| formula | case | method | remark | base-10 logarithm of the oxidized-Mo-to-SiO2 uptake rate ratio at 150 °C | base-10 logarithm of the oxidized-Mo-to-SiO2 uptake rate ratio at 250 °C | base-10 logarithm of the oxidized-Mo-to-SiO2 uptake rate ratio at 350 °C |
|---|---|---|---|---|---|---|
| native molybdenum oxide, modeled as amorphous MoO3 with 4.1 OH groups per nm², compared with amorphous SiO2 with 4.1 OH groups per nm² | initial uptake of HfCl4 with no inhibitor, precursor partial pressure 10 Pa | transition-state theory on r2SCAN+rVV10 (no better than guessing on published processes) | this method missed its lab check on sticking probabilities; first steps on ideal surfaces, not a film's selectivity; one patch of a glass that a learned potential made; the slab has a lower form; this approach missed its lab check on selectivity | 0.0 | -0.1 | -0.2 |